Compound & Space group & Case & Functional & Remark & Result \\
\hline
(11-20) Cr2Ti2CN3 surface & R-3m, #166 & thickness t = 5.9 Å & LDA & - & magnetic moment 0.0 μB/atom \\
In3Rh2Hf3 & P31m, #157 & substitutional Zn impurity at the In site (Zn_{In}), 1 of 18 replaced & r²SCAN & - & lattice constant a 7.418 Å; lattice constant c 3.273 Å; mean distance from the doped site to its 12 nearest neighbours 3.044 Å; change in volume per atom -0.540 % \\
Zn3Cu2Ca & P6/mmm, #191 & - & WC & - & density of states within about 0.4 eV of the Fermi level 0.433 states/eV per atom \\
1T-Ta2CS2 & P-3m1, #164 & two-dimensional (2D) nanosheet, 2L & HSE06+D3(BJ) & - & computed band gap 0.0 eV \\
Al2Fe3Si3 & P-1, #2 & substitutional Mo impurity at the Al site (Mo_{Al}) (13-fold site), 1 of 8 replaced & r²SCAN & doubtful & lattice constant a 4.624 Å; lattice constant b 6.261 Å; lattice constant c 7.378 Å; change in volume per atom 1.390 % \\
InPt6Cr & P4/mmm, #123 & substitutional Sn impurity at the In site (Sn_{In}), 1 of 4 replaced & GGA-PBEsol & - & density of states within about 0.4 eV of the Fermi level 0.918 states/eV per atom; spin polarisation near the Fermi level 45.19 %; net spin moment of the cell 9.843 μB; largest spin moment on one atom 2.553 μB \\
Ge5C & P-3m1, #164 & neutral interstitial Ge (Ge_{i}), 36-atom host supercell & r²SCAN & - & computed gap between filled and empty levels 0.000 eV \\
Ga3AlN3P & Pm & O substituting for N (site 1 of 3), 1 in 12 & GGA-PBEsol & - & substitution energy -1.1 eV \\
ZrGeO4 & I41/a & Zn substituting for Zr, 1 in 8 & GGA-PBEsol & - & net spin moment of the cell 2 μB; largest spin moment on one atom 0.157 μB \\
Cu2AgPS4 & Pmn21, #31 & substitutional C impurity at the S site (C_{S}) (site 1 of 3), 1 of 16 replaced & r2SCAN+D3(BJ) & - & net spin moment of the cell 1.953 μB; largest spin moment on one atom 0.412 μB \\
Sc3Si & Pnma & (100) surface, 10.7 Å film & HSE & - & density of states within about 0.2 eV of the Fermi level 0.733 states/eV per atom \\
GaFe6Si & P4/mmm, #123 & substitutional In impurity at the Ga site (In_{Ga}), 1 of 4 replaced & SOGGA11 & - & density of states within about 0.4 eV of the Fermi level 1.102 states/eV per atom; spin polarisation near the Fermi level 7.75 %; net spin moment of the cell 39.95 μB; largest spin moment on one atom 2.486 μB \\
HgCd2S2Te & I-4m2, #119 & - & Stillinger-Weber (force field) & - & shear modulus (Hill average) 25.38 GPa; Young's modulus (Hill average) 65.94 GPa; elastic constant C11 85.56 GPa; elastic constant C12 32.90 GPa; elastic constant C13 42.99 GPa; elastic constant C33 83.82 GPa \\
Al5P4Sb & I-4 & (100) surface, 13.3 Å film & r2SCAN+rVV10 & - & electron affinity 4.4 eV \\
Co21Mn2B6 & Fm-3m, #225 & substitutional Cu impurity at the Co site (Cu_{Co}) (3-fold site), 1 of 21 replaced & r²SCAN & - & substitution energy 0.3 eV \\
TaFe4Rh & F-43m & - & PBEsol+DMFT & - & largest lasting moment of a d shell in the paramagnet 1.120 μB; largest instantaneous moment of a d shell 2.049 μB \\
V2O5 & Cc, #9 & neutral O vacancy (Vac_{O}) (site 4 of 5), 28-atom host supercell, V-rich regime & HSE & doubtful: it includes the strain energy of another functional's geometry & formation energy -0.8 eV \\
(0 1 0) MnLiF4 surface & P21/c, #14 & thickness t = 4.6 Å & GGA-PBEsol & - & electron affinity 5.1 eV \\
Bi2MnHf3Sc3 & P-62m, #189 & neutral Bi vacancy (V_{Bi}), 27-atom host supercell & GGA-PBEsol & - & density of states within about 0.4 eV of the Fermi level 1.107 states/eV per atom; spin polarisation near the Fermi level 3.72 %; net spin moment of the cell 2.863 μB; largest spin moment on one atom 0.722 μB \\
Al3In3P5Sb & Cm, #8 & - & HSE & - & computed widest gap near the Fermi level 1.518 eV; computed gap between filled and empty levels 1.518 eV \\
Ni6VSi & P4/mmm, #123 & substitutional Pt impurity at the Ni site (Pt_{Ni}) (next to 8 Ni and 4 Si), 16.7% Pt substitution & r2SCAN+rVV10 & doubtful: the average over energy may be far from the value at the Fermi level itself, and can even change the other way & density of states within about 0.4 eV of the Fermi level 0.820 states/eV per atom \\
SnMgP & - & thin (10-11)-oriented layer, ~8 Å thick, indexed on the ordered crystal's axes, outermost Sn replaced by Pb & r²SCAN & - & work function 4.0 eV \\
Mg2Cd2Hg4TeSe7 & I4mm & - & GGA-PBEsol & - & volume 23 Å³/atom \\
(0 1 0) ScSbTe surface & Pnma, #62 & thickness t = 4.0 Å & optPBE-vdW & - & work function 4.7 eV \\